DFT results

Sn₂LiBr₅ in P1, no. 1 was studied in DFT-PBEsol, where its m_e* equals 0.39 mₑ.
NaCd2InSe2S2 in Fmm2 was studied in DFT-r2SCAN, where its m_e* equals 0.18 mₑ.